crystal & case & method & remark & work function with the adsorbate [eV] \\
\hline
Mo(110)-(2×1) with 0.5 ML of O in threefold hollow sites & intact adsorbed AlMe3, coverage = 0.89/nm2 & r²SCAN on r²SCAN+rVV10 geometries & at best metastable, as a reacted form is lower & 4.94 \\
adsorbate-free Ru (0001) facet & intact adsorbed MoCl5, coverage = 0.99/nm2 & r²SCAN on r²SCAN+rVV10 geometries & - & 5.66 \\